Computed values

| Formula | Space group | Case | Functional | Result |
|---|---|---|---|---|
| Hf₂Zr₂C₃ | No. 2 | (001) surface, 5.6 Å slab | MS-B86bl | electronic DOS in a window of about ±0.2 eV centered on the Fermi energy 0.755 states/eV per atom |
| trigonal K₂SiH₆ | - | (112̄0) surface, 5.3 Å slab | r2SCAN | EA 1.70 eV |
| ordered Cs₂SeTe₁.₅S₀.₅ | No. 1 | - | r2SCAN | E_mix (ref. Cs₂SeS₂ and Cs₂SeTe₂, both Cmc21) 12.11 meV atom⁻¹ |
| Y₃Cu₂ | No. 65 | - | mBEEF | electronic DOS in a window of about ±0.2 eV centered on the Fermi energy 0.890 states/eV per atom |